DFT results

According to DFT-PBEsol, the band of the antisymmetric deformation of CH3 bonded to C (2 modes per cell) at the reacting site after the step Si-H* + Si(nPr)(OMe)3 → Si-Si(nPr)(OMe)2* + MeOH on H/Si(100)-(2×1) at 1 ML coverage (one H on each dimerized Si) (computational cell 1.2 nm² in area) (remark: not checked against measurements; the product may have lower forms; rough, from few k-points) has an integrated IR absorption intensity per cell, summed over both in-plane polarisations of 12 km/mol. According to DFT-PBEsol, the band of the bend of OH bonded to Si (mixed with the motion of the slab's own bonds; the 2nd highest in wavenumber of 3 such; one mode per cell) at the reacting site before the step Hf-O-H* + ZrCl4 → Hf-O-ZrCl3* + HCl (earlier: HfCl4 binds at O-H and loses Cl as HCl, then H2O replaces the grafted group's Cl with OH, releasing HCl (three times)) on hydroxylated (101) face of α-cristobalite SiO2 with 4.9 OH nm⁻² present as single silanols (computational cell 1.6 nm² in area) (remark: not checked against measurements; rough, from few k-points) has an integrated IR absorption intensity per cell, summed over both in-plane polarisations of 76 km/mol.